Computed values

* Ca2YTe3 [P4/nmm], pair: Ca Y: PET-MAD, in a cluster expansion on structures that the potential relaxed and DFT didn't ordering energy by a learned potential's cluster expansion 22 meV per atom
* Cd2LaLi2Sb4Sc [P-3m1, No. 164]: GGA-PBEsol density 5.86 g/cm³, states at Fermi level 0.04 per eV per atom